Computed values

Task: estimate the DD-RSH-CAM result for BaCu2O4 (space group I4_1/a).
Answer: calculated largest Eg near the Fermi energy 2.627 eV and calculated E_LUMO − E_HOMO 2.627 eV

Task: estimate the r2SCAN+D3(BJ)-ATM result for the (001) facet of ordered Ta0.2Nb0.8 (space group I4/m) (6.5 Å thin film).
Answer: surface formation energy 3.00 J m-2

Q: What does PET-OMat-S (machine-learned potential) give for substitutional Li on the Ga site (site 2 of 3) in Y2PdAu3Ga4 (space group C222) (site fraction 1/12)?
A: The substitutional energy is -0.07 eV.

Task: estimate the DFT-r2SCAN result for a neutral Bi-site vacancy in Sc4BiSb2 (space group I-42d) (28-atom cell, chemical potentials of the pure elements).
Answer: formation enthalpy 3.24 eV

Task: estimate the optB86b-vdW result for Ge3BiGaTe6 (space group Cm) (remark: doubtful: the average over energy may be far from the value at the Fermi level itself, and can even change the other way).
Answer: mean density of states in a window of roughly ±0.4 eV centred on EF 0.364 states/eV per atom

Q: What does PET-OMat-S (machine-learned potential) give for the (11-20) facet of TaSi2C3 (space group P3m1) (5.6 Å thin film)?
A: The surface formation energy is 0.57 J m-2.

Task: estimate the PBEsol+DMFT result for the (100) facet of SrMnRhGe2 (space group I-4m2) (6.2 Å thin film).
Answer: largest persistent d-electron local moment in the paramagnet 3.448 μB and largest instantaneous d-shell moment m_inst 3.598 μB

Task: estimate the DFT-HSE06 result for the (10-10) facet of Ti2Al (space group P6_3/mmc) (3.9 Å thin film).
Answer: mean density of states in a window of roughly ±0.2 eV centred on EF 1.281 states/eV per atom

Q: What does DFT-r2SCAN give for ordered BaCaZn0.25Cd0.75 (space group Cm)?
A: The ΔEf is -0.19 eV atom⁻¹.

Q: What does r2SCAN+SOC give for a neutral Pt-on-Ag antisite in PtAgCu6 (space group P4/mmm) (32-atom cell, chemical potentials of the pure elements)?
A: The formation enthalpy is -1.03 eV.

Q: What does DFT-r2SCAN give for Cr substituting for Ti in L12 TiAl3 (space group Pm-3m) (1 in 8)?
A: The mean density of states in a window of roughly ±0.4 eV centred on EF is 0.479 states/eV per atom, the spin polarization ratio near the Fermi energy is 3.26 %, the net spin magnetisation per cell is 4.189 μB and the largest on-site spin moment is 3.230 μB.

Q: What does MEAM (force field) give for V5Pd (space group C2/m) (remark: doubtful: it relaxed to a cell whose proportions differ from the given one's by over 8%; without LO-TO splitting)?
A: The highest Γ-point phonon frequency is 261 cm^-1.

Task: estimate the DFT-PBEsol result for substitutional Pb on the Ga site (14-fold site) in YRuGa3 (space group Pm-3m) (site fraction 1/18).
Answer: mean density of states in a window of roughly ±0.4 eV centred on EF 0.392 states/eV per atom

Task: estimate the HSE06+D3(BJ) result for Te substituting for Se (site 2 of 3) in ZrPt2S3Se3 (space group P3m1) (1 in 12).
Answer: substitutional energy 0.30 eV

Q: What does DFT-HSE06 give for substitutional Sn on the Pb site in Na2PbI4 (space group Cmmm) (x_Sn = 12.5%)?
A: The calculated largest Eg near the Fermi energy is 3.225 eV and the calculated E_LUMO − E_HOMO is 3.225 eV.

Q: What does rev-vdW-DF2 give for the (10-10) surface of BaAu5 (space group P6/mmm) (8.0 Å film)?
A: The work function φ is 4.68 eV.